## Si3N4, recoiling N atom, β-Si3N4 structure, on a threefold axis, bonded to 3 Si, 182-atom cell at 0 K, kicked along [-0.73 0.22 0.51 1], 40° from pointing at a bonded neighbour, on a line that passes 0.4 Å from the Si atom 4.3 Å ahead
r²SCAN molecular dynamics results
max. PKA displacement (E$_{PKA}$ = 11.9 eV): 1.31 Å
max. PKA displacement (E$_{PKA}$ = 14.3 eV): 1.63 Å
max. PKA displacement (E$_{PKA}$ = 15.7 eV): 2.18 Å
max. PKA displacement (E$_{PKA}$ = 17.2 eV): 2.38 Å
max. PKA displacement (E$_{PKA}$ = 20.6 eV): 2.55 Å
max. PKA displacement (E$_{PKA}$ = 24.8 eV): 2.66 Å

## Si in Fd$\bar{3}$m, no. 227, lattice Si atom given an initial recoil energy, primary knock-on atom with 4 bonds to Si, directed along [-0.49 -1 -0.87], 56° from head-on with a bonded neighbor, aimed 1.4 Å wide of the Si atom 3.6 Å ahead, 144-atom system at 0 K
r²SCAN molecular dynamics results
max. PKA displacement (E$_{PKA}$ = 18.8 eV): 5.51 Å
max. PKA displacement (E$_{PKA}$ = 20.6 eV): 7.40 Å

## GaAs in F-43m, recoiling As atom, bonded to 4 Ga, 144-atom cell at 0 K, kicked about 3° off [110], 33° from pointing at a bonded neighbour, on a line that passes 0.2 Å from the As atom 4.0 Å ahead
r²SCAN molecular dynamics results
max. PKA displacement (E$_{PKA}$ = 20.6 eV): 4.89 Å
max. PKA displacement (E$_{PKA}$ = 24.8 eV): 5.38 Å
max. PKA displacement (E$_{PKA}$ = 27.1 eV): 5.46 Å
max. PKA displacement (E$_{PKA}$ = 29.7 eV): 5.81 Å

## Al$_{2}$O$_{3}$, lattice Al atom given an initial recoil energy, corundum phase, site bonded to 6 oxygen atoms, 190-atom box at 0 K, knock-on in the [1 -0.81 -0.19 -0.49] direction, 39° from head-on with a bonded neighbor, initial line of flight missing the aluminum atom 3.1 Å ahead by 0.7 Å
r²SCAN molecular dynamics results
max. PKA displacement (E$_{PKA}$ = 35.7 eV): 2.35 Å
max. PKA displacement (E$_{PKA}$ = 42.8 eV): 2.62 Å
max. PKA displacement (E$_{PKA}$ = 51.4 eV): 3.16 Å
max. PKA displacement (E$_{PKA}$ = 56.3 eV): 3.42 Å
max. PKA displacement (E$_{PKA}$ = 61.6 eV): 3.80 Å

## AlN in P6$_{3}$mc, no. 186, lattice N atom given an initial recoil energy, wurtzite, coordinated by 4 Al, 192-atom supercell at 0 K, recoil direction about 3° from [10$\bar{1}$0] and 59° from the direction to a bonded neighbor, impact parameter 0.5 Å with the Al atom 3.6 Å ahead
r²SCAN molecular dynamics results
max. PKA displacement (E$_{PKA}$ = 11.9 eV): 1.71 Å
max. PKA displacement (E$_{PKA}$ = 14.3 eV): 2.28 Å
max. PKA displacement (E$_{PKA}$ = 15.7 eV): 3.16 Å
max. PKA displacement (E$_{PKA}$ = 17.2 eV): 3.55 Å